Calculated properties

crystal	space group	case	theory	remark	result
Cs4CI3	Cmmm	-	r2SCAN meta-GGA	-	density 3.95 g/cm³; cohesive energy 3.03 eV/atom
Mn7SF12	P1	-	r2SCAN+U+rVV10	-	largest atomic moment 4.25 μB; magnetisation 0.21 T; lead of parallel spins over the best other order -15 meV per magnetic atom
Rb8Sr6Lu6SnTe7O42	P-1	-	r2SCAN meta-GGA	-	volume 14 Å³/atom
Fe2Si2O7	Aea2	-	r2SCAN+U	-	shear modulus 20 GPa; Young's modulus 52 GPa
HfTi10MnB24	Cmmm	(112) surface	r2SCAN meta-GGA	-	surface energy 3.2 J/m2
V2Hf6Ge	I4/mcm	-	r2SCAN meta-GGA	-	calculated band gap 0.0 eV
Fe2NiSiO6	Pbca	-	r2SCAN+U	-	volume 11 Å³/atom
LaLiGe	P63mc	-	r2SCAN meta-GGA	-	formation energy -0.8 eV/atom
Rh3CrO6	P21/c	-	HSE06 hybrid DFT	-	formation energy -1.2 eV/atom
TaO2	Immm	-	r2SCAN+rVV10	-	mean voltage with Li down to 0.05 V 0.80 V; capacity for Li down to 0.05 V 503 mAh/g; change of volume with Li down to 0.05 V 68 %
Rh2FeCuO5	P63/mmc	-	r2SCAN+U	-	largest atomic moment 3.69 μB; magnetisation 0.00 T; lead of parallel spins over the best other order -295 meV per magnetic atom
SnAlInO4	Pc	-	r2SCAN meta-GGA	-	formation energy -2.2 eV/atom
Co2MnAs2	R3m	-	r2SCAN+rVV10	-	volume 14 Å³/atom
Nb2FeO7	C2/c	-	r2SCAN+U+rVV10	the magnetic order is undecided	magnetic moment 0.4 μB/atom
Ga3S4	C2/m	-	r2SCAN+rVV10	-	volume 23 Å³/atom
TaRuHfO7	P21/c	-	r2SCAN+rVV10	-	density 8.40 g/cm³; energy above competing phases 35 meV/atom; cohesive energy 6.76 eV/atom
Cr2Si5O12	C2	-	r2SCAN linear response, Monte Carlo	-	Néel temperature by linear response 212 K
Fe4GeO8	P-6m2	-	r2SCAN+U	-	magnetisation with spins free to turn 0.00 T; net moment per magnetic atom with spins free to turn 0.00 μB
PdTe4	R-3m	-	r2SCAN+rVV10	-	density 7.63 g/cm³; energy above competing phases 86 meV/atom; cohesive energy 3.02 eV/atom; states at Fermi level 0.57 per eV per atom
Mn5Ir3	Pbam	-	r2SCAN meta-GGA	-	formation energy -0.4 eV/atom
Na6Cd2O8	R3m	(0001) facet	r2SCAN meta-GGA	may be polar	surface energy 0.7 J/m2
HfGe	Pnma	no spin	r2SCAN meta-GGA	-	volume 18 Å³/atom
Ca2La2O5	P-1	-	r2SCAN meta-GGA	-	formation energy -3.4 eV/atom
RuScN	Pmma	-	r2SCAN meta-GGA	-	density 7.30 g/cm³; energy above competing phases 63 meV/atom; cohesive energy 6.43 eV/atom; states at Fermi level 0.33 per eV per atom
WBaSe4	Pnma	(011) facet	r2SCAN+rVV10	perhaps lowered by a distortion	surface energy 0.3 J/m2
CaAgCuCl4	Pnma	-	r2SCAN meta-GGA	-	formation energy -1.5 eV/atom
HfMgAg2O4	Pnnm	-	r2SCAN meta-GGA	-	magnetic moment 0.0 μB/atom
Zr7B8N3	P-3m1	-	r2SCAN meta-GGA	-	volume 11 Å³/atom
ScIn3S6	C2/m	no spin	r2SCAN+rVV10	-	calculated band gap 1.6 eV
Ca2Bi2P3O12Cl	P1	-	HSE06 hybrid DFT	-	calculated band gap 5.3 eV
Rh2GaAs	Pmn21	(001) surface	r2SCAN meta-GGA	-	surface energy 1.5 J/m2
Be4Mo3B4	I4/mmm	-	r2SCAN meta-GGA	-	formation energy -0.3 eV/atom